Computed values

a-Ga-Zn-O (cation ratio Ga:Zn = 1:5), Zn atom (bonded to 4 O; 2.48 Å from the defect) at interstitial H (charge +1; as a hydroxyl; nearest metals Zn at 2.4 Å, Zn at 2.4 Å, Zn at 2.5 Å, Zn at 2.5 Å and Zn at 2.7 Å) by r2SCAN (remark: such values missed their lab check; a learned potential made the glass) -> quadrupole coupling C_Q of ⁶⁷Zn 19.7 MHz, field-gradient asymmetry η 0.87